Calculated properties

With r²SCAN, we obtain for the Vac_Ru^{0} defect (site 1 of 2) in tetragonal Ti4Ru2NiAl9 (P4mm) (calculated in a cell of 32 atoms) an average DOS within approximately ±0.4 eV of the Fermi level of 0.642 states/eV per atom.
With TASK, we obtain for monoclinic Rh3PtTe8 (C2/m) an average DOS within approximately ±0.4 eV of the Fermi level of 0.407 states/eV per atom.
Calculations on the Vac_C^{0} defect (next to 6 Ta) in tetragonal Zr2Ta3C5 (I4/mmm) (calculated in a cell of 50 atoms) with PBEsol yield an average DOS within approximately ±0.4 eV of the Fermi level of 0.282 states/eV per atom.
With PBEsol, we obtain for the Vac_Y^{0} defect (site 3 of 3) in monoclinic Y5S7 (C2/m) (calculated in a cell of 36 atoms) an average DOS within approximately ±0.4 eV of the Fermi level of 0.018 states/eV per atom.
With r2SCAN-L, we obtain for tetragonal Fe7Co5Pd2 (P4/mmm) an average DOS within approximately ±0.4 eV of the Fermi level of 0.697 states/eV per atom, a spin polarization ratio near the Fermi energy of -63.05 % and a maximum local spin moment of 2.928 μB.
Calculations on the Vac_Fe^{0} defect in rhombohedral CaLaFe2O6 (R32) (calculated in a cell of 40 atoms) with BEEF-vdW (remark: doubtful) yield an average DOS within approximately ±0.4 eV of the Fermi level of 0.296 states/eV per atom and a spin polarization ratio near the Fermi energy of -43.30 %.
Calculations on a neutral Ag vacancy in AgCu4In (F-43m) (24-atom cell) with HSE06 yield an average DOS within approximately ±0.4 eV of the Fermi level of 0.287 states/eV per atom.
With HSE06, we obtain for hexagonal ScPt2Zn (P63/mmc) an average DOS within approximately ±0.4 eV of the Fermi level of 0.336 states/eV per atom.